Calculated properties

Q: What does r²SCAN give for Bi₂CoHf₂Ir in Pm, No. 6?
A: The dNN(Co–Bi) is 2.63 Å, the dNN(Hf–Co) is 2.63 Å and the dNN(Hf–Ir) is 2.72 Å.

Task: estimate the r²SCAN result for MgPd₁₄V in P4/mmm, No. 123.
Answer: nearest-neighbour Pd–Pd distance 2.72 Å, dNN(V–Pd) 2.72 Å and dNN(Mg–Pd) 2.75 Å

Q: What does r²SCAN+rVV10 give for BiI₄Tl in C2/c, No. 15?
A: The dNN(Bi–I) is 3.02 Å and the dNN(Tl–I) is 3.39 Å.

Q: What does r²SCAN give for AgCTiZr₂ in P4/mmm, No. 123?
A: The dNN(Ti–C) is 2.11 Å, the dNN(Zr–C) is 2.27 Å and the dNN(Zr–Ag) is 3.09 Å.

Q: What does r²SCAN give for Al₃AuPd₅ in P6₃/mcm, No. 193?
A: The dNN(Pd–Al) is 2.43 Å, the nearest-neighbour Au–Au distance is 2.75 Å and the nearest-neighbour Pd–Pd distance is 2.75 Å.

Task: estimate the r²SCAN+rVV10 result for B₂Rb₂S₇ in C2/c, No. 15.
Answer: dNN(B–S) 1.90 Å and dNN(Rb–S) 3.29 Å

Q: What does r²SCAN+rVV10 give for C16H7CuN9 in P-1?
A: The dNN(N–H) is 1.03 Å, the dNN(C–H) is 1.08 Å, the dNN(C–N) is 1.16 Å, the nearest-neighbour C–C distance is 1.37 Å and the dNN(Cu–N) is 1.95 Å.

Task: estimate the r²SCAN+rVV10 result for GeSSe in P2₁/c, No. 14.
Answer: dNN(Ge–S) 2.22 Å and dNN(Ge–Se) 2.37 Å

Task: estimate the r²SCAN result for CdO₆RuTl₂ in R3, No. 146.
Answer: dNN(Ru–O) 1.95 Å, dNN(Tl–O) 2.20 Å and dNN(Cd–O) 2.22 Å

Q: What does r²SCAN give for CaPPt₅ in P4/mmm, No. 123?
A: The dNN(Pt–P) is 2.44 Å and the dNN(Ca–Pt) is 2.81 Å.

Q: What does r²SCAN give for Co₅Fe₂ in R3̄m, No. 166?
A: The nearest-neighbour Co–Co distance is 2.42 Å and the dNN(Fe–Co) is 2.43 Å.

Q: What does r²SCAN+rVV10 give for BaCl₅Sm in C2/c, No. 15?
A: The dNN(Sm–Cl) is 2.76 Å and the dNN(Ba–Cl) is 3.17 Å.

Task: estimate the r²SCAN+rVV10 result for Rb3AuPo in P63/m.
Answer: nearest-neighbour Au–Au distance 2.67 Å, dNN(Rb–Au) 3.31 Å and dNN(Rb–Po) 3.75 Å

Task: estimate the r²SCAN result for BaO₇V₂Zn in P2₁/c, No. 14.
Answer: dNN(V–O) 1.65 Å, dNN(Zn–O) 1.96 Å and dNN(Ba–O) 2.72 Å

Task: estimate the r²SCAN result for Y3PdAg2 in P4/mmm.
Answer: dNN(Y–Pd) 3.05 Å and dNN(Y–Ag) 3.12 Å

Task: estimate the r²SCAN+rVV10 result for RaS₂Sr in R3̄m, No. 166.
Answer: dNN(Sr–S) 3.06 Å and dNN(Ra–S) 3.25 Å

Task: estimate the r²SCAN result for Ag₂Ge₂LaSr in P3̄m1, No. 164.
Answer: dNN(Ag–Ge) 2.60 Å, dNN(La–Ge) 3.27 Å and dNN(Sr–Ag) 3.37 Å

Q: What does r²SCAN give for CN₂O₂Sc₆ in C2/m, No. 12?
A: The dNN(Sc–N) is 2.18 Å, the dNN(Sc–C) is 2.19 Å and the dNN(Sc–O) is 2.27 Å.

Task: estimate the r²SCAN+rVV10 result for CdHg₂Se₂Te in Cmc2₁, No. 36.
Answer: dNN(Cd–Se) 2.64 Å, dNN(Hg–Se) 2.67 Å and dNN(Hg–Te) 2.81 Å

Q: What does r²SCAN give for Ba₂S₆TaZr in R3̄m, No. 166?
A: The dNN(Ta–S) is 2.42 Å, the dNN(Zr–S) is 2.52 Å and the dNN(Ba–S) is 3.42 Å.

Task: estimate the r²SCAN+rVV10 result for Ba₆NPdSb₂ in P2₁/c, No. 14.
Answer: dNN(Ba–N) 2.73 Å, dNN(Ba–Pd) 3.09 Å and dNN(Ba–Sb) 3.46 Å

Q: What does r²SCAN give for MoTa₅ in P2/m, No. 10?
A: The dNN(Ta–Mo) is 2.79 Å and the nearest-neighbour Ta–Ta distance is 2.83 Å.

Task: estimate the r²SCAN+U result for Ag₂CuF₆Tl in P1̄, No. 2.
Answer: dNN(Cu–F) 1.86 Å, dNN(Tl–F) 2.15 Å and dNN(Ag–F) 2.28 Å

Q: What does r²SCAN give for H₃MgNa in Pnma, No. 62?
A: The dNN(Mg–H) is 1.95 Å and the dNN(Na–H) is 2.29 Å.